First-principles data

## SrBi3 (space group Pm-3m), (111) facet, 11.5 Å film
DFT-PBEsol results
density of states within about 0.2 eV of the Fermi level: 0.673 states/eV per atom

## HfPtSi2 (space group Pmc2_1), (010) facet, 13.6 Å film
optB88-vdW results
density of states within about 0.2 eV of the Fermi level: 0.571 states/eV per atom

## Ta2AsP (space group Imm2), (100) facet, 10.1 Å film
DFT-PBEsol results
density of states within about 0.2 eV of the Fermi level: 0.448 states/eV per atom

## ZrTi2N3 (space group P-3m1), (10-10) facet, 5.3 Å film
DFT (r2SCAN) results
density of states within about 0.2 eV of the Fermi level: 0.377 states/eV per atom

## fcc gold, (111) facet, 11.8 Å film
DFT (LDA) results
density of states within about 0.2 eV of the Fermi level: 0.312 states/eV per atom

## CrCoCu (space group Imm2)
optB88-vdW results
density of states within about 0.2 eV of the Fermi level: 0.932 states/eV per atom
mean Fermi velocity: 2.547 10⁵ m/s

## Ta3Ge2Si4 (space group C2), (001) facet, 20.0 Å film
DFT-PBE results
density of states within about 0.2 eV of the Fermi level: 0.561 states/eV per atom

## Mg2Sb3 (space group P-3m1)
PBE+D3(BJ) results
density of states within about 0.2 eV of the Fermi level: 0.338 states/eV per atom

## corundum vanadium(III) oxide, (0001) facet, 9.5 Å film
optB88-vdW results
density of states within about 0.2 eV of the Fermi level: 0.530 states/eV per atom
spin polarisation near the Fermi level: 56.75 %
largest spin moment on one atom: 1.974 μB

## WRu (space group R-3m), (11-20) facet, 4.1 Å film
r²SCAN+SOC results
density of states within about 0.2 eV of the Fermi level: 0.877 states/eV per atom

## TiSi, (100) film, about 11 Å thick
LDA+SOC results
remark: doubtful
density of states within about 0.2 eV of the Fermi level: 0.652 states/eV per atom

## ZrSeTe (space group P3m1), sheet, 5 layers
WC results
density of states within about 0.2 eV of the Fermi level: 0.261 states/eV per atom